| Compound | Space group | Functional | Formation energy from the elements [eV/atom] |
|---|---|---|---|
| cesium chromium thorium oxide (Cs2Cr3ThO12) | R3 | GGA-PBEsol | -2.25 |
| potassium manganese oxide (KMnO2) | C2/m | r²SCAN+rVV10 | -2.02 |
| lutetium copper sulfide (LuCuS2) | Pnma | GGA-PBE | -1.34 |
| Rb3Nb(O2)4 | I-42m | r2SCAN meta-GGA | -1.53 |
| lithium yttrium phosphide (Li3Y3P4) | R-3m | r2SCAN meta-GGA | -1.44 |
| mercury thorium fluoride (HgThF6) | P-6m2 | r2SCAN meta-GGA | -3.30 |
| LiMg3S2Br3 | P3m1 | r²SCAN+rVV10 | -1.65 |
| CaZrIr4 intermetallic | F-43m | GGA-PBE | -0.57 |